Calculated properties

Formula, Space group, Functional, Modulus of rigidity [GPa], Elastic modulus (E) [GPa]
PdGeSe, P213, DFT (r2SCAN), 56.5, 145
tetragonal Zr4Sb2O, I4/mmm, DFT (r2SCAN), 26, 72